Calculated properties

La2Cu3Ga4Ge (space group P-4m2) | r²SCAN | lattice constant a: 4.251 Å | c-axis lattice parameter: 10.33 Å
SrP (space group P-62m), point defect Te_P (site 1 of 2), 1/18 substitution | r²SCAN | lattice constant a: 8.113 Å | c-axis lattice parameter: 6.116 Å | average distance from the dopant atom to the nearest neighboring atom: 2.795 Å | change in average atomic volume: 1.972 %
ZrS2 (space group Fd-3m) | HSE06 | lattice constant a: 10.45 Å | theoretical density: 3.617 g/cm3 | mean NN distance: 2.564 Å | minimum distance between any two atoms: 2.564 Å [experiment: ZrS2 (hexagonal, P-3m1): density = 3.87 g/cm³]
In5SnSe6 (space group Cm), middle dopant pair | r²SCAN | lattice constant a: 10.93 Å | cell length b: 8.292 Å | c-axis lattice parameter: 15.05 Å | closest separation of the Sn atom pair: 4.146 Å
ordered HgS0.25Se0.5Te0.25 (space group Pmm2), point defect Ag_Hg (next to 2 Se and 2 Te), 1/16 substitution | r²SCAN | lattice constant a: 4.354 Å | cell length b: 8.778 Å | c-axis lattice parameter: 6.211 Å | ⟨d⟩ from the doped site to its 4 NNs: 2.669 Å | change in average atomic volume: -0.965 %
AlAgS2 (space group P3m1), Bi replacing Al, 1 in 9 | r²SCAN | lattice constant a: 3.588 Å | c-axis lattice parameter: 6.829 Å | ⟨d⟩ from the doped site to its 6 NNs: 2.734 Å | change in average atomic volume: 3.726 %
BeHg3S4 (space group Cm) | r²SCAN | lattice constant a: 13.33 Å | cell length b: 3.937 Å | c-axis lattice parameter: 6.956 Å
Y2Rh2In (space group C2/m), point defect La_Y, 1/12 substitution | r²SCAN | lattice constant a: 9.351 Å | cell length b: 5.898 Å | c-axis lattice parameter: 4.410 Å | ⟨d⟩ from the doped site to its 15 NNs: 3.357 Å | change in average atomic volume: 0.864 %
CuPSe (space group Pnma) | r²SCAN | lattice constant a: 11.51 Å | cell length b: 3.722 Å | c-axis lattice parameter: 5.411 Å | theoretical density: 4.970 g/cm3 | mean NN distance: 2.225 Å | mean bond length at the Cu site for 4-fold coordination: 2.351 Å
NaAgCdSe2 (space group P3m1) | GGA-PBEsol | lattice constant a: 4.327 Å | c-axis lattice parameter: 7.216 Å | theoretical density: 5.695 g/cm3 | mean NN distance: 2.722 Å | minimum distance between any two atoms: 2.634 Å
Hf3SSe3Te2 (space group P3m1) | r2SCAN+D3(BJ) | lattice constant a: 3.794 Å | c-axis lattice parameter: 19.14 Å
ZrV4Ru5 (space group P4/mmm) | r²SCAN | lattice constant a: 2.977 Å | c-axis lattice parameter: 16.04 Å | theoretical density: 9.350 g/cm3 | mean NN distance: 2.570 Å | minimum distance between any two atoms: 2.479 Å
InSbTe2 (space group P21/m) | rVV10 | lattice constant a: 4.550 Å | cell length b: 4.571 Å | c-axis lattice parameter: 13.02 Å | theoretical density: 6.115 g/cm3 | mean NN distance: 3.048 Å | conventional unit cell angle β: 99.45 °
AgCu2O4 (space group C2/c), point defect Zn_Cu, 1/8 substitution | r²SCAN | lattice constant a: 7.722 Å | cell length b: 10.21 Å | c-axis lattice parameter: 5.481 Å | ⟨d⟩ from the doped site to its 4 NNs: 1.958 Å | change in average atomic volume: 0.542 %
KCoCl3, (10-10)-oriented film, with a thickness of about 12 Å, orientation given in the ordered crystal's own axes | GGA-PBEsol | lattice constant a: 5.718 Å | cell length b: 6.797 Å | mean NN distance: 2.548 Å | vertical height h between the lowest and highest atoms: 9.622 Å
TiTaNbRu3 (space group P4mm) | r²SCAN | lattice constant a: 3.067 Å | c-axis lattice parameter: 9.793 Å | theoretical density: 11.27 g/cm3 | mean NN distance: 2.668 Å | minimum distance between any two atoms: 2.599 Å
ordered W0.875Mo0.125 (space group R-3m) | r²SCAN | lattice constant a: 8.957 Å | c-axis lattice parameter: 10.97 Å
SrZnO2 (strontium zinc oxide) (space group Pna21) | r²SCAN | lattice constant a: 6.274 Å | cell length b: 7.216 Å | c-axis lattice parameter: 5.543 Å
zinc-blende beryllium selenide (space group F-43m) | r²SCAN | lattice constant a: 5.168 Å [experiment: a = 5.139 Å (sphalerite, 298 K)]
ZnTe (space group F-43m), Mo substituting for Zn, 1 in 16 | r²SCAN | lattice constant a: 6.120 Å | ⟨d⟩ from the doped site to its 4 NNs: 2.649 Å | change in average atomic volume: 0.311 %
Mg3ZnS4 (space group P-43m), Se substituting for S, 1 in 16 | r²SCAN | lattice constant a: 5.612 Å | ⟨d⟩ from the doped site to its 4 NNs: 2.519 Å | change in average atomic volume: 0.932 %
Pd6BiAs (space group C2/m) | GGA-PBEsol | lattice constant a: 7.767 Å | cell length b: 4.507 Å | c-axis lattice parameter: 7.730 Å | theoretical density: 12.00 g/cm3 | mean NN distance: 2.617 Å | mean bond length at the Bi site for 14-fold coordination: 2.964 Å
Zn3Al2Sn3N8 (space group P-4), point defect Sc_Al (site 2 of 2), 1/4 substitution | r²SCAN | lattice constant a: 4.686 Å | c-axis lattice parameter: 9.419 Å | ⟨d⟩ from the doped site to its 4 NNs: 2.080 Å | change in average atomic volume: 2.046 %
InGaBAs3 (space group Imm2) | r²SCAN | lattice constant a: 3.847 Å | cell length b: 3.847 Å | c-axis lattice parameter: 17.19 Å
Sc2Pd2Ga (space group Immm) | r²SCAN | lattice constant a: 4.289 Å | cell length b: 5.473 Å | c-axis lattice parameter: 7.701 Å | theoretical density: 6.842 g/cm3 | mean NN distance: 2.636 Å | minimum distance between any two atoms: 2.580 Å
MgAl2GeN4 (space group Amm2) | r²SCAN | lattice constant a: 3.143 Å | cell length b: 6.344 Å | c-axis lattice parameter: 8.925 Å | theoretical density: 3.861 g/cm3 | mean NN distance: 1.864 Å | mean bond length at the Al site for 4-fold coordination: 1.907 Å
NiCu6Zn (space group P4/mmm) | r²SCAN | lattice constant a: 5.077 Å | c-axis lattice parameter: 3.569 Å
SrPdAuSn2 (space group Cmme), point defect Sb_Sn (4-fold site), 1/12 substitution | r²SCAN | lattice constant a: 6.670 Å | cell length b: 6.665 Å | c-axis lattice parameter: 10.85 Å | ⟨d⟩ from the doped site to its 4 NNs: 2.701 Å | change in average atomic volume: 0.208 %
NiAs-type AlP (space group P63/mmc), Ru substituting for Al, 1 in 18 | r²SCAN | lattice constant a: 3.616 Å | c-axis lattice parameter: 5.611 Å | ⟨d⟩ from the doped site to its 6 NNs: 2.473 Å | change in average atomic volume: -0.672 %
TiMoSTe3 (space group P3m1) | r2SCAN+rVV10 | lattice constant a: 3.545 Å | c-axis lattice parameter: 13.61 Å
RbKZnGe (space group Amm2), point defect Pb_K, 1/8 substitution | r²SCAN | lattice constant a: 6.087 Å | cell length b: 10.62 Å | c-axis lattice parameter: 8.056 Å | ⟨d⟩ from the doped site to its 15 NNs: 3.778 Å | change in average atomic volume: -1.087 %
CaLa4Zn5 (space group P4/mmm) | r²SCAN | lattice constant a: 3.747 Å | c-axis lattice parameter: 18.63 Å | theoretical density: 5.858 g/cm3 | mean NN distance: 3.230 Å | minimum distance between any two atoms: 3.222 Å